First-principles data

Task: estimate the SevenNet-l3i5+D3(BJ) (machine-learned potential) result for a neutral F interstitial in Cd3Hg2ZnTe6 (P1) (36-atom cell, from the pure elements).
Answer: ΔE<sub>f</sub> -2.6 eV

Task: estimate the GGA-PBEsol result for neutral Cu on the Ge site in Cu<sub>5</sub>Ge (C2/m) (supercell of 36 atoms, under copper-rich conditions).
Answer: ΔE<sub>f</sub> 0.0 eV

Q: What does r²SCAN give for a neutral Al vacancy (site 3 of 3) in Ba<sub>2</sub>MgGa<sub>3</sub>Al<sub>4</sub> (P-4m2) (30-site supercell, all Δμ = 0 relative to the elemental phases)?
A: The ΔE<sub>f</sub> is 0.6 eV.

Task: estimate the BEEF-vdW result for neutral Sb on the Au site in Ni<sub>3</sub>AuSb<sub>8</sub> (R-3) (48-site supercell, all Δμ = 0 relative to the elemental phases) (remark: doubtful: it includes the strain energy of another functional's geometry).
Answer: ΔE<sub>f</sub> 0.9 eV

Task: estimate the PET-MAD-S 1.6 (machine-learned potential) result for a neutral native Cu interstitial in AuCuSn<sub>2</sub> (P1) (24-site supercell, all Δμ = 0 relative to the elemental phases).
Answer: ΔE<sub>f</sub> 0.2 eV

Task: estimate the LDA result for a neutral Ni vacancy in Ta<sub>3</sub>Ni (Pm-3n) (supercell of 32 atoms, under nickel-rich conditions) (remark: doubtful: it includes the strain energy of another functional's geometry).
Answer: ΔE<sub>f</sub> 3.7 eV

Task: estimate the HSE result for a neutral Si vacancy (site 2 of 4) in Ge<sub>5</sub>Si<sub>2</sub> (Cm) (supercell of 42 atoms, under germanium-rich conditions) (remark: doubtful: it includes the strain energy of another functional's geometry).
Answer: ΔE<sub>f</sub> 3.4 eV

Q: What does r²SCAN give for a neutral Ge-on-Si antisite in Ti2SiGe (Pmmm) (32-atom cell, from the pure elements)?
A: The ΔE<sub>f</sub> is 0.0 eV.

Q: What does HSE give for a neutral Zr-on-Hf antisite in HfZrCr4 (F-43m) (24-atom cell, from the pure elements) (remark: doubtful: it includes the strain energy of another functional's geometry)?
A: The ΔE<sub>f</sub> is 0.2 eV.

Task: estimate the optPBE-vdW result for neutral O at an interstitial site in RbCuCl<sub>3</sub> (I4/mmm) (30-site supercell, all Δμ = 0 relative to the elemental phases) (remark: doubtful: it includes the strain energy of another functional's geometry).
Answer: ΔE<sub>f</sub> 0.7 eV

Task: estimate the r²SCAN result for a neutral Pd vacancy (next to 8 Pd and 4 Ti) in TiMnPd<sub>6</sub> (P4/mmm) (32-site supercell, all Δμ = 0 relative to the elemental phases).
Answer: ΔE<sub>f</sub> 1.7 eV

Task: estimate the GGA-PBEsol result for a neutral Te vacancy in CsRbTe (P4/nmm) (24-site supercell, all Δμ = 0 relative to the elemental phases).
Answer: ΔE<sub>f</sub> 3.5 eV